1. clean Ir(111), band of the antisymmetric C-H stretch of CH3 bonded to N (mixed with the C-H stretch of CH3 bonded to N; the 2nd highest in wavenumber of 3 such; 9 modes per cell) at the reacting site after the step Ti(NMe2)4 → Ti(NMe2)3* + NMe2*, in-plane cell area of 1.0 nm²: rev-vdW-DF2 (remark: not checked against measurements; the product may have lower forms) IR band intensity per simulation cell (electric field along the surface normal) 50 km/mol
2. β-Si3N4(0001) with 6.0 NH2 and 6.0 NH per nm², band of the symmetric N-C stretch of CH3 bonded to N (2 modes per cell) at the reacting site after the step N-H* + HfCp(NMe2)3 → N-Hf(C5H5)(NMe2)2* + HNMe2, 1.5 nm² cell: rev-vdW-DF2 (remark: not checked against measurements; the product may have lower forms) IR band intensity per simulation cell (electric field along the surface normal) 11 km/mol
3. α-cristobalite SiO₂(101) with a single-silanol density of 4.9 nm⁻², band of the O-H stretch of OH bonded to Hf (the highest in wavenumber of 3 such; one mode per cell) at the reacting site before the step Hf-O-H* + SiMe3(NMe2) → Hf-O-SiMe3* + HNMe2 (earlier: HfCl4 binds at O-H and loses Cl as HCl, then H2O replaces the grafted group's Cl with OH, releasing HCl (three times)), in-plane cell area of 1.6 nm²: rev-vdW-DF2 (remark: not checked against measurements) IR band intensity per simulation cell (electric field along the surface normal) 100 km/mol
4. (2×1)-reconstructed Si(100) surface with each dimer capped by one OH and one H and all OH on the same side of the row, band of the Si-O stretch of O bonded to Hf and Si (mixed with the antisymmetric Hf-O stretch of O bonded to Hf and Si; the lower in wavenumber of 2 such; one mode per cell) at the reacting site after the step O-H* + O-HfCl3* → (O)2HfCl2* + HCl (earlier: HfCl4 binds at O-H and loses Cl as HCl), in-plane cell area of 1.2 nm²: DFT-PBEsol (remark: not checked against measurements; the product may have lower forms; rough, from few k-points) in-plane IR intensity per cell (x + y) 700 km/mol